First-principles data

HSE06 run on CaRh2GeP (100) surface in I4mm, 10.1 Å film finished: work function = 4.00 eV